First-principles data

[DFT-r2SCAN] Mn2LaGeP (space group I4mm, No. 107): number of 4s electrons per germanium atom in filled states = 1.4, occupied Ge 4s band centre relative to E_F = -8.99 eV, number of 4p electrons per germanium atom in filled states = 3.2, occupied Ge 4p band centre relative to E_F = -2.90 eV, number of 3p electrons per phosphorus atom in filled states = 3.9, occupied P 3p band centre relative to E_F = -4.12 eV
[DFT-r2SCAN] Au4Mg6Ba (space group P-6m2, No. 187): number of 5p electrons per barium atom in filled states = 6.0, occupied Ba 5p band centre relative to E_F = -13.78 eV, number of 5d electrons per gold atom in filled states = 9.8, occupied Au 5d band centre relative to E_F = -4.99 eV
[DFT-r2SCAN] Sn2Cu2Ba (space group C2/m, No. 12): number of 5p electrons per barium atom in filled states = 6.0, occupied Ba 5p band centre relative to E_F = -13.81 eV, number of 3d electrons per copper atom in filled states = 9.8, occupied Cu 3d band centre relative to E_F = -3.15 eV, number of 5s electrons per tin atom in filled states = 1.6, occupied Sn 5s band centre relative to E_F = -7.19 eV
[r2SCAN+U] β-UNiO4: number of 2p electrons per oxygen atom in filled states = 4.6, centre of gravity of the occupied O 2p states with respect to the top of the valence band = -2.66 eV